Calculated properties

a free-standing (001) film of 6 cation layers cut from polar orthorhombic (Pca21) HfO2, polar axis c, 1×2 cell, with 2 × (OH⁻ added on the positive face and H⁺ added on the negative face), doped with 2 Lu for Hf and 1 O vacancy per 52 Å² cell, dopants in the outermost cation layer at the polarization's negative face by one-shot HSE06 on r2SCAN+rVV10 orbitals and geometries (remark: the same calculation in r2SCAN+rVV10 missed its lab check) => segregation energy from the film's middle (negative if favorable) -0.04 eV per Lu